Crystal; Case; Theory; Remark; Quadrupole coupling C_Q of ¹⁷O [MHz]
InGaZnO4 (amorphous, low density, 4.75 g/cm³); O atom (bonded to 2 Ga and 1 Zn at 1.83 to 1.90 Å), quenched, defect-free, sample ID 8; LAK on r2SCAN geometries; "such values missed their lab check; a learned potential made the glass; the sign means little, as η is near 1"; -4.94